Simulation summary

* YB$_{2}$C (R$\bar{3}$m): r2SCAN meta-GGA magnetic moment 0.00 Bohr magnetons per atom